1. SrNi9P5 [P63/mmc]: r2SCAN work of adhesion W_ad on Cu(111) (r2SCAN) 2.22 J/m2
2. monoclinic Hf₆C₅ [C2/m, no. 12]: r2SCAN work of adhesion W_ad on Cu(111) (r2SCAN) 2.05 J/m2, r²SCAN-calculated excess energy per unit area of the interface with Cu(111) 1.52 J/m2, W_ad/W_coh with Cu(111) (r2SCAN) 0.653
3. orthorhombic LaTiN₂ [Pmmn, no. 59]: r2SCAN work of adhesion W_ad on Cu(111) (r2SCAN) 1.72 J/m2, r²SCAN-calculated excess energy per unit area of the interface with Cu(111) 1.05 J/m2, W_ad/W_coh with Cu(111) (r2SCAN) 0.55
4. cubic Sc₆Os₇Al₁₆ [Fm3̄m, no. 225]: r2SCAN work of adhesion W_ad on Cu(111) (r2SCAN) 2.03 J/m2, W_ad/W_coh with Cu(111) (r2SCAN) 0.647